DFT results

Calculations on Y2Zn2AsSbO2 in P4mm, No. 99 with PBEsol yield an elastic Debye temperature of 303.6 K.
Calculations on CaAu2P4 in I4/mmm, No. 139 (lattice fixed to that of CaNi2P4) with HSE06 yield a density of states within about 0.2 eV of the Fermi level of 0.349 states/eV per atom.
With r2SCAN+SOC, we obtain for Ti3Ir2NiZnAl2 in Amm2, No. 38 a density of states within about 0.2 eV of the Fermi level of 0.472 states/eV per atom.
With PBEsol, we obtain for ScMoCr4 in F-43m, No. 216 a bulk modulus of 220 GPa.